H diffusion into the Al-terminated NiAl(100) surface, the most weakly bound atom of an adsorbed layer of 10.6 H atoms/nm² (7 per cell), with the others left on the surface, from its most stable site up to 2.15 Å deep to that 2.15 to 4.3 Å deep, no tunneling
functional: r²SCAN+rVV10 + harmonic transition-state theory on rescaled rev-vdW-DF2 geometries and vibrations
remark: not checked against measurements
log₁₀ k (T = 200 °C, k in s⁻¹): 4.0
log₁₀ k (T = 300 °C, k in s⁻¹): 5.6
log₁₀ k (T = 400 °C, k in s⁻¹): 6.8

inward diffusion of S at the Si-terminated IrSi(011) surface, axes b < a < c, 1.3 S atoms/nm², from its most stable site up to 2.15 Å deep to that 2.15 to 4.3 Å deep
functional: r²SCAN+rVV10 + harmonic transition-state theory on rescaled rev-vdW-DF2 geometries and vibrations
remark: not checked against measurements; metastable, as a structure with a displaced host atom lies over 1 eV lower; a whole plane shifted sideways, so it may depend on the slab's size
log₁₀ k (T = 200 °C, k in s⁻¹): -2.5
log₁₀ k (T = 300 °C, k in s⁻¹): 0.3
log₁₀ k (T = 400 °C, k in s⁻¹): 2.2